wurtzite Al0.75Sc0.25N:Si with 6.25% cation-site substitution and 2.08% of cation sites vacant for charge compensation, (0001) film, -2% epitaxial strain, one Al32Sc12Si3N48 SQS supercell by r2SCAN+rVV10 => effective coordination number of N 3.6, mean bond length of N 1.896 Å